First-principles data

| Crystal | Symmetry | Method | Result |
|---|---|---|---|
| C$_{9}$H$_{11}$AlO$_{2}$S | P-1, #2 | r²SCAN+rVV10 | 3p-projected electron count per Al site in the occupied bands 1.0; centre of gravity of the occupied Al 3p states with respect to the top of the valence band -4.59 eV; 1s-projected electron count per H site in the occupied bands 0.8; centre of gravity of the occupied H 1s states with respect to the top of the valence band -5.32 eV; 2p-projected electron count per C site in the occupied bands 2.9; centre of gravity of the occupied C 2p states with respect to the top of the valence band -3.76 eV |
| MgFeV(P$_{2}$O$_{7}$)$_{2}$ | P1, #1 | HSE06 | magnitude of the largest Fe magnetic moment within atomic spheres 4.04 μ_B; magnitude of the largest V magnetic moment within atomic spheres 1.51 μ_B; magnitude of the largest O magnetic moment within atomic spheres 0.10 μ_B |
| Sc$_{4}$Zr$_{2}$S$_{9}$ | P-3c1, #165 | r²SCAN | average QTAIM atomic volume of Sc 10.3 Å^3; average QTAIM atomic volume of Zr 13.5 Å^3; average QTAIM atomic volume of S 27.9 Å^3 |
| Sr$_{2}$LuPaO$_{6}$ | P2$_{1}$/c, #14 | r²SCAN | magnitude of e²qQ/h at the Lu site 365 MHz; highest nuclear quadrupole resonance frequency of lutetium 77.7 MHz; Pa-site V$_{zz}$ 11.2 ×10²¹ V/m²; asymmetry parameter of the electric field gradient at Pa 0.24 |
| TiNb$_{2}$Pt | Ama2, #40 | r²SCAN | unscreened Drude plasma frequency ħω_p 3.29 eV; unscreened plasma energy (minimum over polarisation directions) 3.19 eV; lowest plasmon energy 13.65 eV; Q$_{LSP}$ (−ε′/ε″) at 633 nm 0.21; solar absorptance α$_{s}$ (opaque) 33 %; visible transmittance T$_{vis}$ at a film thickness of 10 nm 13 % |
| Ca2Pd3PtAl4 | P-4m2 | r²SCAN | CIE L* 87; CIE a* -2; yellowness (b*) 8; C*$_{ab}$ 9 |
| SrRuPdSn2 | P4/nmm | r²SCAN | bulk elastic modulus 87 GPa |
| ScTi$_{4}$Pt$_{5}$ | P4/mmm, #123 | r²SCAN | CIE L* 79; CIE a* 1; yellowness (b*) 8; C*$_{ab}$ 8 |